Calculated properties

- trigonal Mg3La3PdAu2 in P31m, Y_{La} center, 1-in-9 replacement: MACE-MPA-0 (machine-learned potential) substitution energy 0.0 eV
- tetragonal LaScGa6 in P4/mmm, Ge_{Ga} center (next to 8 Ga, 2 La and 2 Sc), 1-in-24 replacement: HSE substitution energy 0.0 eV
- BaSn3O4 in P-62c, Au substituting for Sn, 1 in 12: GGA-PBEsol substitution energy 3.8 eV
- Sr2Au4CuSi3 in P-4m2, Ni substituting for Au (site 2 of 3), 1 in 12: PET-OMat-S (machine-learned potential) substitution energy 0.0 eV
- rhombohedral Sc4AgZn2In in R-3m, Al_{Zn} center, 1-in-8 replacement: GGA-PBEsol substitution energy -0.2 eV
- trigonal HfZrCTe in P-3m1, Ti_{Hf} center, 1-in-8 replacement: r²SCAN substitution energy 0.4 eV
- hexagonal V5Si3 in P6_3/mcm, Ti_{V} center (15-fold site), 1-in-20 replacement: r²SCAN (remark: doubtful: the cells may be in different spin or electronic states, so their differences needn't come from the stated change) substitution energy -0.6 eV
- rhombohedral IrRh4 in R-3m, Co_{Rh} center (next to 3 Ir and 9 Rh), 1-in-28 replacement: PET-OMat-S (machine-learned potential) substitution energy 0.2 eV
- G-phase MnAl12, Cr_{Mn} center, 1-in-4 replacement: r²SCAN substitution energy 0.2 eV
- trigonal ZrMo3S5Te3 in P3m1, Se_{S} center (site 4 of 5), 1-in-20 replacement: PET-OMat-S (machine-learned potential) (remark: doubtful: it includes the strain energy of another functional's geometry) substitution energy 0.5 eV
- orthorhombic BaSiO3 in P2_12_12_1, S_{O} center (site 2 of 3), 1-in-24 replacement: GGA-PBEsol substitution energy 2.9 eV
- orthorhombic Sn7ZnO8 in Amm2, Al_{Sn} center (site 2 of 5), 1-in-14 replacement: MACE-MPA-0+D3(BJ) (machine-learned potential) substitution energy -2.0 eV